Compound & Symmetry & Case & Theory & Remark & Result \\
\hline
W2Mo2SSe7 & P3m1 & - & LDA & - & electron effective mass m* 0.69 m₀ \\
tetragonal BaSc2HfO6 & P4/mmm & - & MACE-MPA-0 (machine-learned potential) & - & wavenumber of the lowest-lying optical phonon at the Brillouin zone centre (negative if imaginary) -252.0 cm⁻¹ \\
rhombohedral MgTi3Co4 & R-3m & - & GGA-PBEsol & - & DOS within ~0.2 eV of EF 0.663 states/eV per atom; spin polarization ratio near the Fermi energy 34.76 %; maximum spin magnetic moment on a single atom 0.632 μ_B \\
monoclinic Hg2Al2SeTe3 & C2 & - & MS2 & doubtful: it includes the strain energy of another functional's geometry & formation enthalpy -0.24 eV/atom \\
Mg2Al & Pnma & - & OFR2 & - & DOS within ~0.4 eV of EF 0.383 states/eV per atom; energy difference ΔE with respect to the C2/c phase 13.16 meV/atom \\
cubic Ta2CrFe & Pm-3m & - & v2-sregTM & - & DOS within ~0.4 eV of EF 0.656 states/eV per atom; spin polarization ratio near the Fermi energy 24.05 %; maximum spin magnetic moment on a single atom 0.962 μ_B \\
cubic Rb2PdH6 & Fm-3m & - & SOGGA & - & formation enthalpy -0.26 eV/atom \\
BaCaSnBiO6 & F-43m & at 6 GPa & r²SCAN & - & DOS within ~0.2 eV of EF 0.104 states/eV per atom \\